formula & space group & system & method & remark & ionization potential [eV] & experiment \\
\hline
hexagonal-diamond germanium (10-10) & No. 194 & 13.8-Å-thick slab passivated with hydrogen & HSE03 & - & 4.43 & - \\
barium hydride chloride (BaHCl) & - & (100) thin film, ~9 Å thick & GGA-PBE & - & 4.81 & - \\
In2GaN3 (100) & No. 119 & t_film = 5.2 Å & SCAN & - & 5.38 & - \\
tungsten disulfide (WS2) & - & freestanding sheet & GGA-PBEsol & - & 5.74 & - \\
SnGeN2 & Ima2 & (010) surface, 11.5 Å film & optB88-vdW & - & 4.59 & - \\
Ga3PAsSb (11-20) & No. 156 & t_film = 6.2 Å & MS2 & - & 5.19 & - \\
TiO2 & P3221 & (10-11) surface, 7.8 Å film & LDA & - & 8.43 & TiO2 (anatase, I41/amd): ionisation energy 7.3 eV (valence band maximum relative to vacuum) \\
Sn5ZnO6 & No. 25 & freestanding sheet, 2 ML & vdW-DF & doubtful & 4.03 & - \\
SnSi2 & Imm2 & (010) surface, 12.4 Å film, hydrogen-capped & GGA-PBEsol & - & 4.45 & - \\
zinc-blende indium antimonide (110) & No. 216 & t_film = 6.9 Å & GGA-PBEsol & - & 4.60 & ionisation energy 4.77 eV (single crystal, (110) face, photoelectric threshold) \\
Hf3S3Te2Se & P31m & sheet, 2 layers & GGA-PBE & doubtful & 4.83 & - \\
ordered Si0.5Ge0.5 (10-10) & No. 186 & 6.8-Å-thick slab passivated with hydrogen & r²SCAN & - & 4.69 & - \\
ordered AlP0.5As0.5 (100) & No. 31 & t_film = 3.9 Å & LDA & - & 6.01 & - \\
ordered ZnSe0.4Te0.6 (11-20) & No. 160 & t_film = 8.4 Å & GGA-PBEsol & - & 5.34 & - \\
4H-silicon carbide (10-10) & No. 186 & 8.0-Å-thick slab passivated with hydrogen & HSE06@PBE & - & 5.62 & - \\
Ga2SeS & P3m1 & sheet, 4 layers & PBE+D3 & doubtful & 5.67 & - \\